{"formula": "Cd3HgS3Se", "sg": "Pm", "case": "-1.5% [001] uniaxial strain", "xc": "Stillinger-Weber (force field)", "energy relative to the unstrained cell [meV/atom]": 1.645, "uniaxial stress, positive in tension [GPa]": -1.363}
{"formula": "CsHgAs3O6", "sg": "R3", "case": "+1% biaxial strain in the (0001) plane", "xc": "TPSS", "mean electron mass [electron masses]": 1.09}
{"formula": "Sc2Ge2Se5", "sg": "P-3m1", "xc": "LDA (VWN)", "calculated smallest direct gap [eV]": 0.757}
{"formula": "MnSb2F12", "sg": "P-1", "xc": "rev-vdW-DF2", "net moment [μB per atom]": 0.33}
{"formula": "ordered MgTe0.25Se0.75", "sg": "P-43m", "xc": "PBEsol", "volume [Å³ per atom]": 27.8}
{"formula": "Sc2InAlN4", "sg": "Cm", "xc": "PBE", "energy of formation [eV per atom]": -1.07}
{"formula": "Ti4Ta3VC8", "sg": "C2/m", "case": "+2.4% uniaxial deformation along [001], cell otherwise fixed", "xc": "LDA", "calculated band gap [eV]": 0.00}
{"formula": "8H-ZnS", "lab value": "band gap 3.83 eV (8H)", "xc": "HSE06@PBE", "calculated smallest direct gap [eV]": 3.425}
{"formula": "ordered Sn0.5Ge0.5O", "sg": "P4/nmm", "case": "+2% [110] uniaxial strain", "xc": "GLLB-SC", "calculated smallest direct gap [eV]": 2.929}
{"formula": "HfZr3O8", "sg": "P-42m", "case": "+2% biaxial strain in the (001) plane, other dimensions held", "xc": "PBEsol", "energy relative to the unstrained cell [meV/atom]": 15.31, "mean in-plane stress, positive in tension [GPa]": 11.16}
{"formula": "YSc2GaN4", "sg": "C2/m", "case": "-3.6% uniaxial deformation along [001], cell otherwise fixed", "xc": "PBEsol", "energy relative to the unstrained cell [meV/atom]": 20.10, "uniaxial stress, positive in tension [GPa]": -16.13}
{"formula": "Pd", "sg": "Fm-3m", "lab value": "C44 71.37 GPa (single crystal, 293 K, ultrasonic)", "xc": "PBEsol", "elastic constant C44 [GPa]": 76.34}
{"formula": "Mo3CrN4", "sg": "P2/m", "xc": "PBE", "remark": "doubtful", "energy of formation [eV per atom]": -0.46}
{"formula": "ordered MoS1.5Se0.5", "case": "free-standing 2D crystal", "xc": "HSE06", "calculated band gap [eV]": 2.05}
{"formula": "Al2B4N5Sb", "sg": "Amm2", "xc": "rev-vdW-DF2", "energy of formation [eV per atom]": -0.44}
{"formula": "KLaSn2O6", "sg": "Amm2", "case": "biaxial ε∥ = +1%, (010) plane", "xc": "PBE", "energy relative to the unstrained cell [meV/atom]": 1.864, "mean in-plane stress, positive in tension [GPa]": 2.413}